First-principles data

gaseous InH2(NMe2)
functional: PBE0-D3(BJ)
In-L bond length (L bound through H): 1.713 Å
In-L bond length (L bound through N): 2.019 Å
intrinsic atomic orbital charge on the central In: 0.67 e
q(In) of the central atom from Bader analysis: 1.22 e

gaseous InHI⁻, singlet, anion of: hydridoiodoindium
functional: ωB97X-D3(BJ)
In–H distance: 1.872 Å
In–I distance: 2.894 Å
H–In–I interatomic angle: 93 °

gaseous InH2(NEtMe)⁺, doublet, cation of: (ethylmethylamido)dihydridoindium
functional: ωB97X-D3(BJ)
distance from central In to ligand H: 1.681 Å
In–N distance: 2.234 Å
hydrogen–indium–hydrogen angle: 150 °
H–In–N interatomic angle: 105 °

gaseous InHFCl, name: chlorofluorohydridoindium
functional: ωB97X-D3(BJ)
In–H distance: 1.683 Å
In–F distance: 1.942 Å
In–Cl distance: 2.297 Å
Cl–In–F interatomic angle: 109 °
Cl–In–H interatomic angle: 129 °
F–In–H interatomic angle: 122 °

gaseous InH2Ph, name: dihydrido(phenyl)indium
functional: ωB97X-D3(BJ)
distance from central In to ligand H: 1.724 Å
distance from central In to ligand C: 2.128 Å
C–In–H interatomic angle: 119 °
hydrogen–indium–hydrogen angle: 122 °

gaseous InHEt2
functional: PBE0-D3(BJ)
In-L bond length (L bound through H): 1.742 Å
In-L bond length (L bound through C): 2.172 Å
intrinsic atomic orbital charge on the central In: 0.80 e
q(In) of the central atom from Bader analysis: 1.16 e

gaseous InH(OH)2, name: hydridodihydroxoindium
functional: ωB97X-D3(BJ)
distance from central In to ligand H: 1.688 Å
length of the shortest bond between central In and ligand O: 1.973 Å
maximum In–O distance (central atom to ligand): 1.984 Å
minimum bond angle θ(H–In–O): 125 °
largest hydrogen–indium–oxygen bond angle: 128 °
oxygen–indium–oxygen angle: 107 °

gaseous InH2(tBu)
functional: PBE0-D3(BJ)
In-L bond length (L bound through H): 1.736 Å
In-L bond length (L bound through C): 2.194 Å
intrinsic atomic orbital charge on the central In: 0.63 e
q(In) of the central atom from Bader analysis: 1.12 e

the gas-phase ligand exchange InCl3 + Si2H6 → InHCl2 + SiH3SiH2Cl
functional: ωB97X-D3(BJ)
length of the newly formed In–H bond in the first product: 1.69 Å
MBO(In–H) for the new bond in the first product: 0.95
Hirshfeld partial charge on the In atom of the first product: 0.62 e
Si–Cl internuclear separation for the new bond in the second-listed product: 2.06 Å
Si–Cl Mayer bond order in the second product (new bond): 1.11
Hirshfeld partial charge on Si at the reaction center of the second product: 0.25 e

gaseous InH(OtBu), name: (tert-butoxo)hydridoindium
functional: ωB97X-D3(BJ)
distance from central In to ligand H: 1.763 Å
In–O distance: 1.998 Å
H–In–O interatomic angle: 111 °

gaseous InHBr2⁻, doublet, anion of: dibromohydridoindium
functional: ωB97X-D3(BJ)
In–H distance: 1.774 Å
distance from central In to ligand Br: 2.599 Å
bromine–indium–bromine angle: 105 °
Br–In–H interatomic angle: 107 °

gaseous InHF⁻, singlet, anion of: fluorohydridoindium
functional: ωB97X-D3(BJ)
In–H distance: 1.903 Å
In–F distance: 2.091 Å
F–In–H interatomic angle: 94 °

gaseous InH2Br⁺, doublet, cation of: bromodihydridoindium
functional: ωB97X-D3(BJ)
distance from central In to ligand H: 1.666 Å
In–Br distance: 2.789 Å
Br–In–H interatomic angle: 98 °
hydrogen–indium–hydrogen angle: 165 °

gaseous InH2(OSiMe3)⁻, doublet, anion of: dihydrido(trimethylsiloxo)indium
functional: ωB97X-D3(BJ)
distance from central In to ligand H: 1.784 Å
In–O distance: 2.109 Å
hydrogen–indium–hydrogen angle: 114 °
H–In–O interatomic angle: 104 °

gaseous InH(NMe2)2
functional: PBE0-D3(BJ)
In-L bond length (L bound through H): 1.708 Å
In-L bond length (L bound through N): 2.018 Å
intrinsic atomic orbital charge on the central In: 0.86 e
q(In) of the central atom from Bader analysis: 1.41 e

gaseous InH3(py)⁻, doublet, anion of: trihydrido(pyridine)indium
functional: ωB97X-D3(BJ)
distance from central In to ligand H: 1.766 Å
In–N distance: 2.178 Å
smallest H–In–H bond angle: 113 °
maximum H-In-H angle: 115 °
minimum bond angle θ(H–In–N): 103 °
largest hydrogen–indium–nitrogen bond angle: 106 °